Computed values

an N dangling bond (backed by two Al and one Ga) with S in place of the N near the interface of SiO2 on the polar faces of Al0.25Ga0.75N, 1.0 Å into the Al0.25Ga0.75N from interface 2, the N face, (000-1), of Al0.25Ga0.75N against SiO2
functional: TASK
remark: one site in one model; one charge is only metastable; the defect moves or rebonds away from this site; the same calculation in HSE06 missed its lab check
thermodynamic charge-state transition energy (+2/+1) from the valence band top of Al₀.₂₅Ga₀.₇₅N: -0.71 eV

interstitial H near the Al₂O₃/Al₀.₂₅Ga₀.₇₅N(0001) interface, 5.0 Å into the Al0.25Ga0.75N from interface 2, the N face, (000-1), of Al0.25Ga0.75N against Al2O3, bonded to 1 N at charge +1, bonded to 2 Al + 1 Ga at charge -1
functional: HSE06
remark: one site in one model; this method missed its lab check
thermodynamic charge-state transition energy (+1/-1) from the valence band top of Al₀.₂₅Ga₀.₇₅N: 3.17 eV
conduction band minimum of Al₀.₂₅Ga₀.₇₅N minus the (+1/-1) charge transition level: 0.55 eV
+1/-1 CTL referenced to the VBM of amorphous Al₂O₃: 4.21 eV
thermodynamic transition level (+1/-1), energy below the conduction band minimum of amorphous Al₂O₃: 1.22 eV